Simulation summary

We ran r²SCAN on SrGeSeO6 [P312] and found that its hydrostatic pressure coefficient of the energy gap is 48.4 meV/GPa, its calculated volumetric deformation potential of the energy gap is -5.47 eV, its calculated logarithmic volume derivative of the minimum direct bandgap is -5.77 eV and its bulk modulus is 113 GPa.